According to r2SCAN+D3(BJ), Y2Bi2Se3Te3 (Cm) (-1.5% biaxial strain in the (100) plane) has a mean electron mass of 0.28 electron masses.